LaFe2Ga2B (P4/mmm) by DFT (r2SCAN) -> number of electrons in occupied 5d states per La atom 2.3, centre of gravity of the occupied La 5d states with respect to the Fermi energy -2.62 eV, number of electrons in occupied 4f states per La atom 0.2, centre of gravity of the occupied La 4f states with respect to the Fermi energy -1.90 eV, number of electrons in occupied 3d states per Fe atom 6.7, centre of gravity of the occupied Fe 3d states with respect to the Fermi energy -2.55 eV
BaEu2O10Si3 (P21/m) by DFT (r2SCAN) -> number of electrons in occupied 3p states per Si atom 0.9, occupied Si 3p band centre relative to the VBM -4.37 eV, number of electrons in occupied 2p states per O atom 5.1, occupied O 2p band centre relative to the VBM -2.69 eV